{"compound": "TiMn2Ga", "space_group": "Fm-3m, no. 225", "method": "r2SCAN+rVV10", "remark": "doubtful", "DOS within ~0.2 eV of E_F [states/eV per atom]": 0.721, "average Fermi velocity [10⁵ m/s]": 4.092, "spin polarization ratio near the Fermi energy [%]": -24.77, "largest local magnetic moment (spin contribution) [μ_B]": 3.186}
{"compound": "AuSi", "space_group": "Pnma, no. 62", "system": "on the lattice of AuAl", "method": "HSE06 hybrid DFT", "DOS within ~0.2 eV of E_F [states/eV per atom]": 0.333}